{"formula": "wurtzite ZnO", "sg": "P63mc", "case": "Ag on Zn's site next to a vacancy of O, charge 0, spin 1/2, about Cs symmetry, nucleus: Zn with 3 O at 1.94 to 1.95 Å, 2.77 Å from the atom with the most spin, mean of 2 alike", "xc": "DD-PBE0 on HSE06 geometries", "remark": "this charge is never the stable one", "C_Q(⁶⁷Zn) [MHz]": 34.5, "atomic spin population (Voronoi partitioning) [electrons]": 0.137}
{"formula": "bixbyite In2O3", "case": "defect pair of a zinc dopant on an indium site and a magnesium dopant on an indium site, charge -1, spin 1/2, on the In site with 6 O at a mean 2.18 Å and the In site with 6 O at a mean 2.19 Å, about C1 symmetry, nucleus: Zn with 5 O at 2.01 to 2.24 Å, part of the defect, 2.67 Å from the atom with the most spin", "xc": "DFT-HSE06", "remark": "this charge is never the stable one", "C_Q(⁶⁷Zn) [MHz]": 17.3, "η_Q": 0.22, "atomic spin population (Voronoi partitioning) [electrons]": 0.001, "PAW-sphere s spin population of the atom [electrons]": -0.004, "l = 1 component of the spin population in the atom's PAW sphere [electrons]": -0.004, "d-orbital spin population in the atom's PAW sphere [electrons]": 0.010}
{"formula": "InGaZnO4", "sg": "P2/m", "case": "Rh on Ga's site, Ga and Zn ordered in rows, charge -1, spin 1/2, about Cs symmetry, nucleus: Zn with 4 O at 1.95 to 1.99 Å, 3.14 Å from the atom with the most spin, mean of 2 alike", "xc": "DD-PBE0 on HSE06 geometries", "remark": "the sign means little, as η is near 1", "C_Q(⁶⁷Zn) [MHz]": 7.57}
{"formula": "rutile SnO2", "sg": "P42/mnm", "case": "Zn on Sn's site next to interstitial H, charge 0, spin 1/2, about C1 symmetry, nucleus: Zn with 4 O at 1.95 to 2.18 Å, part of the defect, 2.35 Å from the atom with the most spin", "xc": "DFT-HSE06", "C_Q(⁶⁷Zn) [MHz]": 24.0, "η_Q": 0.55, "atomic spin population (Voronoi partitioning) [electrons]": -0.003, "PAW-sphere s spin population of the atom [electrons]": -0.001, "l = 1 component of the spin population in the atom's PAW sphere [electrons]": -0.002}